First-principles data

crystal  space group  case  functional  result
CoRuSi4  I41/amd  -  PW91  density of states within about 0.4 eV of the Fermi level 0.494 states/eV per atom
Au₄In₇Sb  Amm2  at 3 GPa  DFT (LDA)  density of states within about 0.4 eV of the Fermi level 0.305 states/eV per atom
Ga2NAs  P3m1  -  revTPSS  density of states within about 0.4 eV of the Fermi level 0.115 states/eV per atom
WMo₂ReS₈  Pmm2  +1.5% uniaxial strain along [001]  DFT-r2SCAN  density of states within about 0.4 eV of the Fermi level 0.221 states/eV per atom
Re4S5Te3  Pm  -  r²SCAN+rVV10  density of states within about 0.4 eV of the Fermi level 0.292 states/eV per atom
covellite copper(II) sulphide  P6₃/mmc  +1.2% uniaxial strain along [0001]  r²SCAN+D3(BJ)  density of states within about 0.4 eV of the Fermi level 0.286 states/eV per atom; energy relative to the unstrained cell 1.183 meV/atom; uniaxial stress, positive in tension 2.096 GPa
copper monoxide  -  nanosheet, on the lattice of SnO  DFT-PBE  density of states within about 0.4 eV of the Fermi level 0.461 states/eV per atom
CoNi₃Si₈  R3̄m  -  r²SCAN+rVV10  density of states within about 0.4 eV of the Fermi level 0.181 states/eV per atom